Computed values

r²SCAN+rVV10 gives an Al atom (bonded to 2 C and Cl, and to Ge of the surface) of intact adsorbed AlMe2Cl on bare Ge(100) p(2×2) surface with tilted dimers (coverage 0.78 per nm²) (remark: at best metastable, as a reacted form is lower) a smallest bond length d(Al–C) of 1.95 angstrom, a distance from Al to its farthest bonded C neighbor of 1.96 angstrom, a r(Al-Cl) of 2.37 angstrom, a d(Al–Ge_surf) of 2.56 angstrom and a height above the topmost non-hydrogen atom of the adsorbate-free surface of 1.9 angstrom.
r²SCAN+rVV10 gives an Al atom (bonded to 3 C, and to O of the surface) of intact adsorbed AlMe3 on bare monoclinic HfO2(001) (coverage 0.95 per nm²) (remark: the surface is metastable, as it has a lower form; at best metastable, as a reacted form is lower) a smallest bond length d(Al–C) of 1.95 angstrom, a distance from Al to its farthest bonded C neighbor of 2.14 angstrom, a d(Al–O_surf) of 1.80 angstrom and a height above the topmost non-hydrogen atom of the adsorbate-free surface of 1.7 angstrom.
r²SCAN+rVV10 gives an Al atom (in C4H10Al; bonded to 2 C, and to 2 O of the surface) of the adsorbed product of the step O-H* + AlEt3 → O-AlEt2* + C2H6 on amorphous Ta2O5 with 4.7 OH per nm² (coverage 0.79 per nm²) (remark: one small patch, and a learned potential made the glass; the surface is metastable, as it has a lower form; the product may have lower forms) a smallest bond length d(Al–C) of 1.97 angstrom, a distance from Al to its farthest bonded C neighbor of 1.98 angstrom, a min. Al-O bond length (to surface) of 1.80 angstrom, a longest Al–O bond length to the surface of 1.88 angstrom and a height above the topmost non-hydrogen atom of the adsorbate-free surface of -0.6 angstrom.